Simulation summary

Task: estimate the DFT-r2SCAN result for Ga1 I4 Na1 Rb2 (P2/m, monoclinic) (P = 1 GPa).
Answer: theoretical minimum direct band gap 3.415 eV

Task: estimate the PET-OMAD-S (machine-learned potential) result for Ag1 Cu5 Pt2 (I4/mmm, tetragonal).
Answer: bulk modulus B_0 169 GPa